{"formula": "HfTiOs2", "sg": "P4/mmm", "xc": "DFT (PBEsol)", "300 K nanowire resistivity for a square cross section 8 nm on a side [micro-ohm cm]": 24.8}
{"formula": "tetragonal ordered PdHg0.5Zn0.5", "sg": "P4/mmm", "xc": "DFT (PBEsol)", "300 K nanowire resistivity for a square cross section 8 nm on a side [micro-ohm cm]": 16.6}
{"formula": "orthorhombic intermetallic PaRhGa2", "sg": "Cmcm", "xc": "DFT (PBEsol)", "300 K nanowire resistivity for a square cross section 8 nm on a side [micro-ohm cm]": 51.6}
{"formula": "rhombohedral lithium platinum hydride LiPtH2", "sg": "R-3m", "xc": "DFT (PBEsol)", "300 K nanowire resistivity for a square cross section 8 nm on a side [micro-ohm cm]": 8.6}
{"formula": "perovskite SrPdH3", "xc": "DFT (PBEsol)", "300 K nanowire resistivity for a square cross section 8 nm on a side [micro-ohm cm]": 9.1}
{"formula": "rhombohedral C3 Se1 Zr4", "sg": "R-3m", "xc": "DFT (PBEsol)", "300 K nanowire resistivity for a square cross section 8 nm on a side [micro-ohm cm]": 38.3}
{"formula": "hexagonal lanthanum zirconium nitride LaZrN2", "sg": "P6_3/mmc", "xc": "DFT (PBEsol)", "300 K nanowire resistivity for a square cross section 8 nm on a side [micro-ohm cm]": 29.0}
{"formula": "tetragonal strontium palladium hydride SrPdH", "sg": "P4/mmm", "xc": "DFT (PBEsol)", "300 K nanowire resistivity for a square cross section 8 nm on a side [micro-ohm cm]": 7.6}
{"formula": "Li2PtAl", "sg": "F-43m", "xc": "DFT (PBEsol)", "300 K nanowire resistivity for a square cross section 8 nm on a side [micro-ohm cm]": 20.0}
{"formula": "tetragonal thallium copper selenide TlCu2Se2", "sg": "I4/mmm", "xc": "DFT (PBEsol)", "300 K nanowire resistivity for a square cross section 8 nm on a side [micro-ohm cm]": 42.4}
{"formula": "trigonal Mo2C (molybdenum hemicarbide)", "sg": "P-31m", "xc": "DFT (PBEsol)", "300 K nanowire resistivity for a square cross section 8 nm on a side [micro-ohm cm]": 50.3}
{"formula": "cubic intermetallic Rh2CdIn", "sg": "Fm-3m", "xc": "DFT (PBEsol)", "300 K nanowire resistivity for a square cross section 8 nm on a side [micro-ohm cm]": 24.3}
{"formula": "NbGa3", "sg": "I4/mmm", "xc": "DFT (PBEsol)", "300 K nanowire resistivity for a square cross section 8 nm on a side [micro-ohm cm]": 52.7}
{"formula": "tetragonal intermetallic Na2LiTl2", "sg": "I4/mmm", "xc": "DFT (PBEsol)", "300 K nanowire resistivity for a square cross section 8 nm on a side [micro-ohm cm]": 22.4}
{"formula": "hexagonal intermetallic LaMgCu", "sg": "P-62m", "xc": "DFT (PBEsol)", "300 K nanowire resistivity for a square cross section 8 nm on a side [micro-ohm cm]": 69.7}
{"formula": "orthorhombic intermetallic LiSr2Pt2", "sg": "Immm", "xc": "DFT (PBEsol)", "300 K nanowire resistivity for a square cross section 8 nm on a side [micro-ohm cm]": 15.4}
{"formula": "rhombohedral yttrium titanium antimonide Y2TiSb3", "sg": "R-3m", "xc": "DFT (PBEsol)", "300 K nanowire resistivity for a square cross section 8 nm on a side [micro-ohm cm]": 64.5}
{"formula": "orthorhombic intermetallic Mg2PdPt4Zn3", "sg": "Pmmm", "xc": "DFT (PBEsol)", "300 K nanowire resistivity for a square cross section 8 nm on a side [micro-ohm cm]": 12.0}
{"formula": "rhombohedral Hf2SnC (hafnium tin carbide)", "sg": "R-3m", "xc": "DFT (PBEsol)", "300 K nanowire resistivity for a square cross section 8 nm on a side [micro-ohm cm]": 26.6}
{"formula": "Pd5SnSi", "sg": "P4/mmm", "xc": "DFT (PBEsol)", "300 K nanowire resistivity for a square cross section 8 nm on a side [micro-ohm cm]": 45.4}
{"formula": "hexagonal intermetallic Li3IrPd2", "sg": "P-6m2", "xc": "DFT (PBEsol)", "300 K nanowire resistivity for a square cross section 8 nm on a side [micro-ohm cm]": 8.1}
{"formula": "tetragonal intermetallic YCdPb", "sg": "I4/mmm", "xc": "DFT (PBEsol)", "300 K nanowire resistivity for a square cross section 8 nm on a side [micro-ohm cm]": 37.0}
{"formula": "TiNbCu2Ga4", "sg": "I4/mmm", "xc": "DFT (PBEsol)", "300 K nanowire resistivity for a square cross section 8 nm on a side [micro-ohm cm]": 24.6}
{"formula": "tetragonal barium palladium phosphide BaPd2P2", "sg": "P4/mmm", "xc": "DFT (PBEsol)", "300 K nanowire resistivity for a square cross section 8 nm on a side [micro-ohm cm]": 31.6}
{"formula": "TiFe", "sg": "Pm-3m", "xc": "DFT (PBEsol)", "300 K nanowire resistivity for a square cross section 8 nm on a side [micro-ohm cm]": 33.9}
{"formula": "orthorhombic palladium boride Pd2B", "sg": "Pnnm", "xc": "DFT (PBEsol)", "300 K nanowire resistivity for a square cross section 8 nm on a side [micro-ohm cm]": 17.6}
{"formula": "orthorhombic intermetallic ZrIn2", "sg": "Cmmm", "xc": "DFT (PBEsol)", "300 K nanowire resistivity for a square cross section 8 nm on a side [micro-ohm cm]": 37.5}
{"formula": "HfZnAl2", "sg": "P4/mmm", "xc": "DFT (PBEsol)", "300 K nanowire resistivity for a square cross section 8 nm on a side [micro-ohm cm]": 23.1}
{"formula": "trigonal SrH (strontium monohydride)", "sg": "P-3m1", "xc": "DFT (PBEsol)", "300 K nanowire resistivity for a square cross section 8 nm on a side [micro-ohm cm]": 78.0}
{"formula": "CsCd2Sb2", "sg": "I4/mmm", "xc": "DFT (PBEsol)", "300 K nanowire resistivity for a square cross section 8 nm on a side [micro-ohm cm]": 58.3}
{"formula": "Mg2Rh3Al2", "sg": "I4/mmm", "xc": "DFT (PBEsol)", "300 K nanowire resistivity for a square cross section 8 nm on a side [micro-ohm cm]": 30.9}
{"formula": "YZnGa", "sg": "P-6m2", "xc": "DFT (PBEsol)", "300 K nanowire resistivity for a square cross section 8 nm on a side [micro-ohm cm]": 43.6}